Simulation summary

According to DFT-PBEsol, cubic Ga4PSb3 (space group P-43m) has a ΔEf of -0.1 eV/atom.
According to PET-OMAD-S (machine-learned potential), LaAu3As2 (space group P-1) has a ΔEf of -0.5 eV/atom.